Calculated properties

In2CN (11-20) surface (R-3m, No. 166), d_slab = 6.7 Å by PBE -> electronic density of states near the Fermi level (within about 0.2 eV) 0.588 states/eV per atom
ordered W0.5Mo0.5S0.75Se1.25 (P3m1, No. 156), scandium incorporated on the tungsten sublattice (Sc_W) (next to 6 Se), 1 out of 6 by revPBE (remark: doubtful) -> total magnetic moment per cell 0.311 μB, maximum local spin moment 0.083 μB
thortveitite-type cadmium pyroarsenate (110) surface, d_slab = 5.5 Å by HSE06@PBE -> CBM depth below vacuum 5.04 eV
ordered Hf2.5Zr0.5SiO8 (I-4m2, No. 119) by PBEsol -> formation enthalpy -3.44 eV per atom